BaSr2S3 [Immm] by N12 (remark: without LO-TO splitting) → highest-frequency Γ mode without LO–TO splitting 219 cm^-1
cubic C6K2N6RuZn [Fm-3m] by DFT-PBEsol (remark: without LO-TO splitting) → highest-frequency Γ mode without LO–TO splitting 2199 cm^-1